First-principles data

Formula, System, Method, Remark, Isotropic part of the ¹H hyperfine tensor [MHz], Weakest principal hyperfine coupling to the hydrogen-1 nucleus [MHz], ¹H HFCC (intermediate-magnitude principal component) [MHz], Strongest principal hyperfine coupling to the hydrogen-1 nucleus [MHz]
amorphous InGaZnO4 (cooled at 270 K/ps), "H atom (neighbours Zn at 1.63 Å (which has 3 O), Zn at 2.13 Å (3 O), In at 2.16 Å (5 O); nearest O at 2.63 and 2.78 Å) at an O vacancy holding one H (charge 0; as H on metal; the missing O was bonded to 1 In, 1 Ga and 2 Zn; nearest metals Zn at 1.7 Å, In at 2.1 Å, Ga at 2.3 Å, Zn at 2.4 Å and In at 3.4 Å)", LAK on r2SCAN geometries, not checked against measurements; a learned potential made the glass; it may ionize in a larger cell; this form is never the stable one in HSE06, 125, 118, 120, 137